Simulation summary

With r²SCAN, we obtain for an O atom (neighbours Ga at 1.80 Å (which has 3 O), Zn at 1.89 Å (4 O), Zn at 1.96 Å (4 O); 2.88 Å from the defect) at an O vacancy holding one H (charge 0; as H on metal; the missing O was bonded to 1 Ga and 3 Zn; nearest metals Ga at 1.6 Å, Zn at 1.8 Å, Zn at 2.2 Å, Zn at 3.7 Å and Zn at 3.8 Å) in amorphous InGaZnO4 of low density (4.75 g/cm³) (remark: not checked against measurements; a learned potential made the glass; this form is never the stable one in HSE06) an isotropic component of the ¹⁷O hyperfine tensor of -63.3 MHz, a smallest-magnitude principal value of the ¹⁷O hyperfine tensor of -46.7 MHz, an intermediate-magnitude ¹⁷O A-tensor principal component of -47.5 MHz and a ¹⁷O hyperfine coupling Azz (largest-magnitude principal value) of -95.8 MHz.